Calculated properties

formula & theory & shortest bond from adsorbate C to surface Rh [Å] & shortest bond from adsorbate O to surface Rh [Å] & longest C-C bond length within the adsorbate [Å] & C-O bond length within the adsorbate [Å] \\
\hline
CCHCHCCHCHCHCO(ads) on Rh(211) & rev-vdW-DF2 & 1.99 & 2.08 & 1.48 & 1.28 \\